First-principles data

Within LAK on r²SCAN geometries, a Zn atom (bonded to 4 O at 1.90 to 2.12 Å) in amorphous In-Zn oxide (In:Zn = 1:5) (defect-free, quenched sample 6) (remark: such values missed their lab check; a learned potential made the glass) is found to have a C_Q(⁶⁷Zn) of -25.3 MHz.

The reaction Hf* + 4 Cl* + CH3COOH(g) → Hf vacancy + HfCl3(CH3COO)(g) + HCl(g) at a top Hf atom (originally bonded to 4 O and 3 Cl) on Cl-covered monoclinic HfO2(-111), 9.2 Cl atoms/nm² (simulation cell with a 1.31 nm² cross-section parallel to the surface) was studied in rev-vdW-DF2//r²SCAN+rVV10 (remark: r2SCAN+rVV10 missed its lab check on which materials etch; includes the strain of a crowded layer; may include a rearrangement of the surface), where its overall energy of reaction per atom etched equals 0.79 eV.

Within PBEsol ΔSCF on r²SCAN+rVV10 geometries, an N atom (in C2H6N; bonded to 2 C, and to Si of the surface) of the adsorbed product of the step SiMe3(NMe2) → SiMe3* + NMe2* on bare α-quartz SiO2(0001), closed by siloxane bridges (θ = 0.70 nm⁻²) (remark: not checked against measurements; the product may have lower forms) is found to have a N 1s CLS (reference: N bonded to 2 C and 1 Si in gaseous TMSDMA) of 0.40 eV.

Within r²SCAN on HSE06 geometries, Pd on Si's site in 4H-SiC [P63mc] (4H polytype, charge -2, spin 1, on the hexagonal site of Si, about C3v symmetry, nucleus: Si with 4 C at 1.83 to 1.90 Å, 3.07 Å from the atom with the most spin, mean of 6 alike) (remark: the ground state is unsure; the isotropic part lacks core polarization) is found to have an isotropic hyperfine interaction with the ²⁹Si nucleus of 1.59 MHz and an anisotropic HF interaction constant b for ²⁹Si (defined by A∥ = a + 2b) of -0.24 MHz.

Within r²SCAN+rVV10//rev-vdW-DF2, the Langmuir–Hinshelwood step CH3CH2OH* + O* → CH3CH2O* + OH* on the (110) surface of Mo precovered with 10.7 O per nm² (1.12 nm² of surface per periodic cell) (remark: not checked against measurements; the layer has a lower arrangement that the search missed) is found to have a reaction energy at infinite separation of the adsorbed species of -0.74 eV.

gaseous GaMe2(GeH3) (name: (germyl)dimethylgallium) was studied in binary-encounter-Bethe (BEB) theory on Hartree-Fock orbitals with an ωB97M-V threshold (remark: this method missed its lab check), where its peak total electron-impact ionisation cross-section equals 13.8 Å².

C2/m β-Ga2O3 with 4.17% Se-for-Ga substitution (1.6×10²¹ dopants per cm³) (neutral impurity under periodic boundary conditions, site surrounded by 4 O, site-symmetry group m (Cs), cell held at the undoped r2SCAN lattice, without spin-orbit coupling) was studied in HSE06 on r²SCAN geometries (remark: not checked against measurements; another form is close in energy, and other methods may prefer it), where its Se contribution to the conduction band minimum equals 1.6 % and its spin splitting at the bottom of the conduction band (E_minority − E_majority) equals 0.017 eV.

Within PBEsol ΔSCF on r²SCAN+rVV10 geometries, an In atom (in C2H6In; bonded to 2 C, and to 2 O of the surface) of the adsorbed product of the step O-H* + InMe3 → O-InMe2* + CH4 on Ge(100)-(2×1) with one OH and one H coadsorbed on each dimer in a non-alternating arrangement along the row (θ = 0.78 nm⁻²) (remark: its lab check passed, but had no case like this; its calibration, in a metal, may not carry over; the product may have lower forms) is found to have an In 3d5/2 binding energy (referenced to the vacuum level of the adsorbate-free surface, calibrated to one measured line) of 449.14 eV.

tungsten diselenide [P6_3/mmc] (polytype 2H, tensile axis [10-10], other σij = 0) was studied in r²SCAN+rVV10, where its small-strain Young's modulus equals 192 GPa.

Within RPBE on r²SCAN+rVV10 geometries, a zero-bias MIM junction of FE ZrO2(111) (Pca2_1) with Ru(0001) on both sides (6 cation planes thick, hcp Ru strained to fit the film, abrupt single-domain model, polarization counted from cubic fluorite, with 1/2 N added for each outermost cation at its top interface, polarized away from the top interface) (remark: the same calculation in HSE06 missed its lab check) is found to have an electron injection barrier at the electrode from which the polarization points away of 1.69 eV, an electron injection barrier at the electrode to which the polarization points of 1.67 eV, a hole Schottky barrier height with polarization pointing away from the interface of 2.23 eV and a φBp at the interface where P points from the film into the electrode of 2.25 eV.

Si-site Ce (Ce(Si)) in alpha-silicon nitride (Wyckoff position 6c, coordinated by 4 N at an average distance of 1.74 Å) was studied in HSE (remark: less sure for a partly filled d or f shell; the carriers may be the host's own; a charge may not be stable; the host's gap may be too narrow; not checked against measurements), where its trap level Et − Ev (0/+2) equals 0.98 eV and its trap depth Ec − Et (0/+2) equals 5.15 eV.

Cleavage on the (101) plane of zirconia [P4_2/nmc] (tetragonal polymorph) was studied in r²SCAN (remark: this method missed its lab check; leaves out plastic flow and lattice trapping), where its mode I critical stress intensity factor from the Griffith criterion, minimized over crack-front directions equals 0.67 MPa m^0.5 and its Griffith K_Ic for the toughest crack-front direction equals 0.70 MPa m^0.5.

cubic SrTiO3 (Pm-3m) with W on 12.5% of the Ti sites (2.1×10²¹ cm⁻³) (periodic array of neutral dopants, at the undoped r2SCAN lattice, no spin-orbit coupling) was studied in r²SCAN (remark: not checked against measurements), where its Fermi energy measured from the bottom of the conduction band for rigid filling of the undoped host bands with as many electrons equals 0.347 eV and its density of states at the Fermi energy for a rigid-band model of the pristine host with equal electron density equals 1.7e+22 per eV per cm³.

phosphorus outdiffusion at the niobium (110) surface (1.6 P atoms/nm², from the most stable site 2.15–4.3 Å below the surface to the most stable surface site) was studied in RPBE on rescaled rev-vdW-DF2 geometries (remark: not checked against measurements), where its overall classical barrier height (ZPE excluded) equals 1.43 eV.

A Zn atom (bonded to 4 O; 3.90 Å from the defect) at an O vacancy holding two H (charge 0; as two H on metals; the missing O was bonded to 4 In; nearest metals In at 1.7 Å, In at 2.4 Å, In at 2.4 Å, In at 2.8 Å and Zn at 3.7 Å) in a-InZnO (In:Zn = 2:1) was studied in r²SCAN (remark: not checked against measurements; a learned potential made the glass; includes a lasting rearrangement of the glass; with the core hole its sign may differ), where its initial-state Zn 1s binding energy relative to the average for zinc in the defect-free film equals -0.31 eV and its Zn 1s BE shift (initial state only, same atom, defective minus pristine) equals 0.15 eV.

Within r²SCAN on r²SCAN+rVV10 geometries, the reaction Si-O + HBr → Si-Br + H-O of one molecule with one Si-O bond in MgSiO3 in the amorphous state (for one 1.64 Å Si–O bond chosen for a low-energy transition state, attacked Si bonded to 4 O, leaving O bonded to 2 Si and 1 Mg at 124° and 130° to that bond) (remark: barely checked against measurements; a learned potential made the glass; other bonds change too; probably about 0.2 eV too low, to judge by coupled cluster on molecules; the search is unsure in glasses with a metal; includes the molecule's move from another atom, where it may react more easily) is found to have a barrier height from the molecule's lowest-energy configuration adjacent to the bond of 0.99 eV.

the splitting of surface-bound MoO2Cl2 into adsorbed MoO2Cl and one chlorine adatom on the silicon-terminated (110) face of Mo3Si precovered with 17.7 molybdenum atoms per square nanometer (1.35 nm² of surface per periodic cell) was studied in harmonic transition-state theory on rev-vdW-DF2 (remark: this method missed its lab check on clean surfaces' barriers; may be too fast, as any rise to the separated fragments isn't counted), where its log10 of the probability of reaction per surface impingement from the gas at 300 °C equals 0.0.

P in an interstitial position (P(i)) in GeAsSe [Pnna] was studied in DD-RSH-CAM (remark: a lower state may be missing; the guest may have taken a host atom's site; a charge may not be stable; this method missed its lab check), where its trap level Et − Ev (+2/+3) equals 0.28 eV, its trap depth Ec − Et (+2/+3) equals 2.18 eV, its trap level Et − Ev (0/+1) equals 0.98 eV and its trap depth Ec − Et (0/+1) equals 1.48 eV.

Within r²SCAN+rVV10 on r²SCAN geometries, the recoil ejection of Zr from the surface of bare ZrN(100) (kick along the outward normal to the Zr atom, which has 5 Zr-N bonds to the surface and lies 0.14 Å below the highest atom, 0.84 nm² cell at 0 K) (remark: not checked against measurements; the free atom's calculated spin isn't the real one's) is found to have an E_removal (neutral Zr to infinite separation, unrelaxed) of 10.12 eV.

perovskite BaTiO3 with 4 La for Ba and 4 Sc for Ti in 8 formula units (one quasi-random cell, stress-free, space group Cc, pseudocubic axes a ≤ b ≤ c) was studied in r²SCAN+rVV10 (remark: not checked against measurements; includes local shifts around the defects), where its mean Ti polar displacement ⟨ua⟩ equals 0.069 angstrom, its average polar displacement of Ti along b equals 0.069 angstrom and its mean Ti polar displacement along the c axis equals 0.080 angstrom.

Within LC-ωPBE-D3(BJ)/SMD//B3LYP-D4, the aqueous reaction of Br2 with GeH2(GeH3)-GeH3 (a model cluster for germanium) that oxidizes the Ge–Ge bond (oxidation in a single elementary step, 1 molar etchant, 3 more waters included explicitly) (remark: this method missed its lab check; the change with temperature is unreliable; ωB97M-V's barriers for Ge and SiGe are far above those from measured etch rates) is found to have a log10 k (Eyring, per bond, k in s⁻¹, 80 °C, 1 M etchant) of -6.1.

Within r²SCAN, the Y–vacancy complex (Y(Zr)–V(O)) in HZO [Pc] (on the O sublattice with 1 Hf and 2 Zr neighbours, average bond length 2.11 Å, total magnetization 1 μB for q = +2 and 0 μB for q = +1) (remark: one charge would lose its carrier to a band; such values missed their lab check) is found to have a ħω_eff, charge state q = +2, along the +2/+1 configuration coordinate of 23 meV, a relaxation energy in charge state +1, from the equilibrium geometry of charge state +2 of 1.06 eV, a dimensionless Huang–Rhys coupling constant S for the defect relaxing in charge state +1 from its charge +2 geometry of 29, a ħω_eff, charge state q = +1, along the +2/+1 configuration coordinate of 30 meV and a full width at half maximum of the emission band at 0 K for electron capture at charge +2 of 0.55 eV.

An In atom (bonded to 6 O at 2.11 to 2.35 Å) (the lower in coupling of 2 such) in In2O3 in the amorphous state (defect-free, melt-quenched sample 5) was studied in r²SCAN with semicore states (remark: such values missed their lab check, which had only other elements; a learned potential made the glass), where its QCC C_Q for In-115 equals -135 MHz.

Within r²SCAN with a full core hole, an O atom (neighbours Ga at 1.92 Å (which has 5 O), In at 2.04 Å (5 O), In at 2.13 Å (5 O)) in a-InGaO (In:Ga = 2:1) (pristine, quenched model 3, 1 eV broadening, energies calibrated against the measured ZnO peak) (remark: not checked against measurements; a learned potential made the glass) is found to have a X-ray absorption cross-section σ at O K-edge peak 1 of 5 of 0.60 Mb, an O K-edge XAS peak cross-section (peak 2 of 5) of 0.77 Mb, an O K-edge absorption cross section at the 3rd of 5 peaks of 0.81 Mb, an O K-edge XAS intensity at the top of peak 4 of 5 (as a cross section) of 0.70 Mb and an O K-edge XAS intensity at the top of peak 5 of 5 (as a cross section) of 0.49 Mb.